Calculated properties

•Si≡Si3 defect near the Al2O3/Si(001) interface, 0.5 Å into the Si from interface 2, the lower (001) face of Si against Al2O3, total charge 0, reaction: among the atoms of Si• + HCl, a step that breaks O-H / r2SCAN+rVV10 (remark: one path at one site in one model; the path dips below its end; not checked against measurements) / EFS relative to neutral DB + HCl(g): -0.04 eV